C14H13N3O2 (No. 2); r2SCAN+rVV10 shifted to the HSE06 gap; n (λ = 589 nm, E at 38° to a): 1.65; 589 nm refractive index along an indicatrix axis inclined at 38° to b: 1.80; RI at 589 nm (29° from the c axis): 1.88
Ni5Ir (Cm); DFT-r2SCAN; formation energy from the elements: 0.05 eV per atom
Sc5Rh4Si10 (P4/mbm); DFT-r2SCAN; incompressibility: 139 GPa
Ca2MgAg intermetallic (No. 38); DFT-r2SCAN; abs. cross section per particle volume (small sphere in water, 400–700 nm): 60 μm²/μm³; abs. cross section per particle volume (small sphere in water, 700–1350 nm): 3.7 μm²/μm³
C7H9N3O4 (No. 2); r2SCAN+rVV10; formation energy from the elements: -0.35 eV per atom
MgPd4Sn5 (C2/m); DFT-r2SCAN; calculated band gap Eg: 0.00 eV
Nb3Mn3Ge2Si (No. 189); DFT-r2SCAN; electric field gradient Vzz at Si: -0.94 ×10²¹ V/m²; Si quadrupolar asymmetry parameter ηQ: 0.11
Sc2Mo4Ga3C3 (scandium molybdenum gallium carbide) (No. 15); DFT-r2SCAN; Sc 3d partial density of states at the Fermi level per eV per Sc atom: 0.43; Mo 4d partial density of states at the Fermi level per eV per Mo atom: 0.88; Ga 4s partial density of states at the Fermi level per eV per Ga atom: 0.026; Ga 4p partial density of states at the Fermi level per eV per Ga atom: 0.19; C 2p partial density of states at the Fermi level per eV per C atom: 0.089
AgHfTeO6 (No. 15); DFT-r2SCAN; rate of change of the band gap with pressure: 6.3 meV/GPa; calculated derivative of the band gap with respect to ln V: -0.41 eV; calculated aV (lowest direct gap): -0.85 eV; log-log slope of magnetic moment versus volume: -0.01; hydrostatic bulk modulus: 65.4 GPa
Mn2BiTe (manganese bismuth telluride) (No. 187); DFT-r2SCAN; mean Bader atomic volume of manganese: 14.6 Å3; mean Bader atomic volume of bismuth: 34.6 Å3; mean Bader atomic volume of tellurium: 34.4 Å3
neodymium diselenide (NdSe2) (No. 14); r2SCAN+rVV10; average Nd Bader charge: 1.87 e; average Se Bader charge: -0.93 e
ScCo2CP (Cmcm); DFT-r2SCAN (remark: metallic, and in good metals electrons carry most of the heat); Pugh ratio (K/G): 2.15; longitudinal elastic wave velocity (vl): 7.45 km/s; transverse sound velocity: 3.99 km/s; vm: 4.45 km/s; ΘD: 587 K; amorphous limit of the lattice thermal conductivity: 1.7 W/m·K
SnNbO4 (tin niobium oxide) (No. 8); DFT-r2SCAN; incompressibility: 157 GPa
RbBiCu2Cl6 (rubidium bismuth copper chloride) (No. 148); r2SCAN+rVV10; electron density-of-states effective mass: 1.0 mₑ; NC (300 K): 2.6e+19 per cm³; energy separation between the two lowest conduction bands: 0.53 eV; hole mass: 21 mₑ; effective hole mass for density of states calculations: 29 mₑ; VB effective density of states at 300 K: 4e+21 per cm³
KErSnI6 (P312); r2SCAN+rVV10; average electron effective mass: 2.60 mₑ
Rb2AgNp3O12 (R-3m); DFT-r2SCAN; E(VB) − E(VB−1): 0.00 eV